Calculated properties

amorphous SiO2 with 4.1 OH per nm², HfCl4 adsorbed on a full inhibitor layer of methanesulfonic acid (bound by MeSO3H + OH* → CH3SO3* + H2O; 3.4 per nm²), 1.45 nm² cell by transition-state theory on optB88-vdW//r2SCAN+rVV10 (remark: not checked against measurements; one patch of a glass that a learned potential made; the slab has a lower form; with estimated vibrations) → Arrhenius activation energy of molecular desorption (250 °C) 1.23 eV, log10 of the rate constant of molecular desorption in s⁻¹ (150 °C) 4.1, log10 of the rate constant of molecular desorption in s⁻¹ (250 °C) 6.9, log10 of the rate constant of molecular desorption in s⁻¹ (350 °C) 8.8
amorphous Si$_{3}$N$_{4}$ surface with 4.3 NH$_{2}$ nm⁻² and 4.3 NH nm⁻², (benzene)(1,3-cyclohexadiene)ruthenium adsorbed on a full inhibitor layer of acetic acid (bound by AcOH + NH2* → C2H3O2* + NH3; 4.3 per nm²), less one molecule per cell,, cell footprint 1.16 nm² by transition-state theory on r2SCAN+rVV10 (remark: not checked against measurements; one patch of a glass that a learned potential made; the slab has a lower form; with estimated vibrations) → Arrhenius activation energy of molecular desorption (250 °C) 0.76 eV, log10 of the prefactor of molecular desorption in s⁻¹ (250 °C) 17.9, log10 of the rate constant of molecular desorption in s⁻¹ (150 °C) 8.9, log10 of the rate constant of molecular desorption in s⁻¹ (250 °C) 10.6, log10 of the rate constant of molecular desorption in s⁻¹ (350 °C) 11.8
clean W(110), trimethylaluminium adsorbed on a full inhibitor layer of butanethiol (bound by BuSH → C4H9* + S* + ½ H2; 2.7 per nm²), less one molecule per cell,, cell footprint 1.48 nm² by transition-state theory on rev-vdW-DF2//r2SCAN+rVV10 (remark: not checked against measurements; with estimated vibrations) → Arrhenius activation energy of molecular desorption (250 °C) 1.61 eV, log10 of the rate constant of molecular desorption in s⁻¹ (150 °C) 0.1, log10 of the rate constant of molecular desorption in s⁻¹ (250 °C) 3.8, log10 of the rate constant of molecular desorption in s⁻¹ (350 °C) 6.3
a-HfO$_{2}$ with an OH site density of 6.7 sites/nm², bis(cyclopentadienyl)dimethylhafnium adsorbed on a full inhibitor layer of butanethiol (bound by BuSH + OH* → C4H9S* + H2O; 3.3 per nm²), cell footprint 1.19 nm² by transition-state theory on HSE06-D3(BJ)//r2SCAN+rVV10 (remark: not checked against measurements; one patch of a glass that a learned potential made; with estimated vibrations) → Arrhenius activation energy of molecular desorption (250 °C) 0.64 eV, log10 of the rate constant of molecular desorption in s⁻¹ (150 °C) 10.2, log10 of the rate constant of molecular desorption in s⁻¹ (250 °C) 11.7, log10 of the rate constant of molecular desorption in s⁻¹ (350 °C) 12.6